[transition-state theory on r2SCAN+rVV10] bare copper(111), reaction Hf(OtBu)4 → Hf(OtBu)3* + OtBu* (Hf(OtBu)4 = tetrakis(tert-butoxo)hafnium) at a full inhibitor layer of ethanol (bound by EtOH → C2H5O* + ½ H2; 4.7 per nm²), less one molecule per cell,, 1.48 nm² slab cell, gas phase at 10 Pa (remark: not checked against measurements; a product has no bond to the surface, and might desorb; includes a rearrangement of the surface; the inhibitors move aside, over an unknown barrier; with estimated vibrations): log10 of the net rate per site in s⁻¹ at 150 °C, ignoring competing reactions = -11.3, log10 of the net rate per site in s⁻¹ at 250 °C, ignoring competing reactions = -10.0, log10 of the net rate per site in s⁻¹ at 350 °C, ignoring competing reactions = -9.1